First-principles data

C8H8Br2 [P21/c]
functional: r2SCAN+rVV10
rms displacement along one axis at 0 K (C): 0.067 Å
rms displacement along one axis at 0 K (H): 0.153 Å
rms displacement along one axis at 0 K (Br): 0.058 Å

SrZnNiP$_2$O$_8$ [P$\bar{1}$]
functional: r2SCAN+U
rms displacement along one axis at 0 K (Sr): 0.042 Å
rms displacement along one axis at 0 K (Zn): 0.044 Å
rms displacement along one axis at 0 K (Ni): 0.040 Å
rms displacement along one axis at 0 K (P): 0.040 Å
rms displacement along one axis at 0 K (O): 0.057 Å

BaBiO$_4$B [C2/m]
functional: r2SCAN
rms displacement along one axis at 0 K (Ba): 0.039 Å
rms displacement along one axis at 0 K (Bi): 0.033 Å
rms displacement along one axis at 0 K (B): 0.056 Å
rms displacement along one axis at 0 K (O): 0.065 Å

chromium titanium oxide (CrTi$_6$O$_{12}$) [P$\bar{1}$]
functional: r2SCAN+U
rms displacement along one axis at 0 K (Cr): 0.035 Å
rms displacement along one axis at 0 K (Ti): 0.040 Å
rms displacement along one axis at 0 K (O): 0.054 Å

SiNF [Pmn2$_1$]
functional: r2SCAN+rVV10
rms displacement along one axis at 0 K (Si): 0.042 Å
rms displacement along one axis at 0 K (N): 0.051 Å
rms displacement along one axis at 0 K (F): 0.064 Å

monazite-type CaSO4 [P21/c]
functional: r2SCAN
rms displacement along one axis at 0 K (Ca): 0.051 Å
rms displacement along one axis at 0 K (S): 0.041 Å
rms displacement along one axis at 0 K (O): 0.062 Å

defect chalcopyrite CdGa2Te4 [I-4]
functional: r2SCAN+rVV10
rms displacement along one axis at 0 K (Cd): 0.046 Å
rms displacement along one axis at 0 K (Ga): 0.046 Å
rms displacement along one axis at 0 K (Te): 0.041 Å

barium vanadium selenide (Ba$_2$VSe$_4$) [P2$_1$/m]
functional: r2SCAN+rVV10
rms displacement along one axis at 0 K (Ba): 0.043 Å
rms displacement along one axis at 0 K (V): 0.045 Å
rms displacement along one axis at 0 K (Se): 0.049 Å

double perovskite NbAlCa$_2$O$_6$
functional: r2SCAN
rms displacement along one axis at 0 K (Ca): 0.048 Å
rms displacement along one axis at 0 K (Al): 0.042 Å
rms displacement along one axis at 0 K (Nb): 0.030 Å
rms displacement along one axis at 0 K (O): 0.055 Å

θ-TaN
functional: r2SCAN
rms displacement along one axis at 0 K (Ta): 0.022 Å
rms displacement along one axis at 0 K (N): 0.047 Å

AgYSrTe$_2$S [Cmcm]
functional: r2SCAN+rVV10
rms displacement along one axis at 0 K (Ag): 0.047 Å
rms displacement along one axis at 0 K (Sr): 0.047 Å
rms displacement along one axis at 0 K (Y): 0.042 Å
rms displacement along one axis at 0 K (Te): 0.039 Å
rms displacement along one axis at 0 K (S): 0.053 Å

monoclinic Ti$_2$La$_2$O$_7$
functional: r2SCAN
rms displacement along one axis at 0 K (La): 0.035 Å
rms displacement along one axis at 0 K (Ti): 0.039 Å
rms displacement along one axis at 0 K (O): 0.057 Å

gallium sulfide (Ga$_7$S$_{10}$) [R32]
functional: r2SCAN
rms displacement along one axis at 0 K (Ga): 0.044 Å
rms displacement along one axis at 0 K (S): 0.053 Å

A15 Zr3Sn [Pm-3n]
functional: r2SCAN
rms displacement along one axis at 0 K (Zr): 0.041 Å
rms displacement along one axis at 0 K (Sn): 0.037 Å

CsMnGa$_2$(PO$_4$)$_3$·2H$_2$O [C2/c]
functional: r2SCAN+U
rms displacement along one axis at 0 K (Cs): 0.047 Å
rms displacement along one axis at 0 K (Mn): 0.046 Å
rms displacement along one axis at 0 K (Ga): 0.037 Å
rms displacement along one axis at 0 K (H): 0.143 Å
rms displacement along one axis at 0 K (P): 0.041 Å
rms displacement along one axis at 0 K (O): 0.062 Å

scandium selenide (Sc$_2$Se$_3$) [C2/c]
functional: r2SCAN
rms displacement along one axis at 0 K (Sc): 0.048 Å
rms displacement along one axis at 0 K (Se): 0.043 Å

olivine-type ScLiSiO$_4$
functional: r2SCAN
rms displacement along one axis at 0 K (Li): 0.094 Å
rms displacement along one axis at 0 K (Sc): 0.040 Å
rms displacement along one axis at 0 K (Si): 0.041 Å
rms displacement along one axis at 0 K (O): 0.055 Å

potassium silicide (KSi) [P$\bar{4}$3n]
functional: r2SCAN
rms displacement along one axis at 0 K (K): 0.070 Å
rms displacement along one axis at 0 K (Si): 0.064 Å

yttrium palladium silicide (YPd$_2$Si$_2$) [I4/mmm]
functional: r2SCAN
rms displacement along one axis at 0 K (Y): 0.039 Å
rms displacement along one axis at 0 K (Pd): 0.037 Å
rms displacement along one axis at 0 K (Si): 0.048 Å

marcasite-type OsAs$_2$
functional: r2SCAN
rms displacement along one axis at 0 K (Os): 0.025 Å
rms displacement along one axis at 0 K (As): 0.034 Å

η-MgZn2 [P63/mmc]
functional: r2SCAN
rms displacement along one axis at 0 K (Mg): 0.062 Å
rms displacement along one axis at 0 K (Zn): 0.047 Å

RbCsTeSe [P3m1]
functional: r2SCAN+rVV10
rms displacement along one axis at 0 K (Cs): 0.052 Å
rms displacement along one axis at 0 K (Rb): 0.058 Å
rms displacement along one axis at 0 K (Te): 0.051 Å
rms displacement along one axis at 0 K (Se): 0.056 Å

Ho$_2$CoIn$_8$ intermetallic [P4/mmm]
functional: r2SCAN
rms displacement along one axis at 0 K (Ho): 0.034 Å
rms displacement along one axis at 0 K (Co): 0.044 Å
rms displacement along one axis at 0 K (In): 0.040 Å

Rb2Cd(CO3)2 [R-3m]
functional: r2SCAN
rms displacement along one axis at 0 K (Rb): 0.050 Å
rms displacement along one axis at 0 K (Cd): 0.041 Å
rms displacement along one axis at 0 K (C): 0.055 Å
rms displacement along one axis at 0 K (O): 0.069 Å

tantalum sulfide (TaS$_4$) [C2/c]
functional: r2SCAN+rVV10
rms displacement along one axis at 0 K (Ta): 0.033 Å
rms displacement along one axis at 0 K (S): 0.054 Å

Sc3Co2Si3 [Cmcm]
functional: r2SCAN
rms displacement along one axis at 0 K (Sc): 0.045 Å
rms displacement along one axis at 0 K (Co): 0.041 Å
rms displacement along one axis at 0 K (Si): 0.047 Å

barium titanium tin oxide (Ba$_2$TiSnO$_6$) [Fm$\bar{3}$m]
functional: r2SCAN
rms displacement along one axis at 0 K (Ba): 0.034 Å
rms displacement along one axis at 0 K (Ti): 0.038 Å
rms displacement along one axis at 0 K (Sn): 0.028 Å
rms displacement along one axis at 0 K (O): 0.057 Å

K$_3$SbSe$_3$ [P2$_1$3]
functional: r2SCAN+rVV10
rms displacement along one axis at 0 K (K): 0.067 Å
rms displacement along one axis at 0 K (Sb): 0.045 Å
rms displacement along one axis at 0 K (Se): 0.052 Å

sodium barium iridium hydride (NaBaIrH$_6$) [F$\bar{4}$3m]
functional: r2SCAN
rms displacement along one axis at 0 K (Na): 0.084 Å
rms displacement along one axis at 0 K (Ba): 0.039 Å
rms displacement along one axis at 0 K (Ir): 0.036 Å
rms displacement along one axis at 0 K (H): 0.145 Å

RuPSe [P21/c]
functional: r2SCAN
rms displacement along one axis at 0 K (Ru): 0.029 Å
rms displacement along one axis at 0 K (P): 0.043 Å
rms displacement along one axis at 0 K (Se): 0.033 Å

InTeO$_3$F [P2$_1$/c]
functional: r2SCAN+rVV10
rms displacement along one axis at 0 K (In): 0.035 Å
rms displacement along one axis at 0 K (Te): 0.034 Å
rms displacement along one axis at 0 K (O): 0.059 Å
rms displacement along one axis at 0 K (F): 0.069 Å

NASICON-type Zr$_2$Na$_4$Si$_3$O$_{12}$
functional: r2SCAN
rms displacement along one axis at 0 K (Na): 0.078 Å
rms displacement along one axis at 0 K (Zr): 0.033 Å
rms displacement along one axis at 0 K (Si): 0.042 Å
rms displacement along one axis at 0 K (O): 0.064 Å